PET-OMAD-S (machine-learned potential) run on ordered Sn₀.₇₅Si₀.₂₅S₂ (space group P-4) finished: incompressibility = 19 GPa
MACE-MPA-0 (machine-learned potential) run on HfVAl₂ (space group P4/mmm) finished: incompressibility = 133 GPa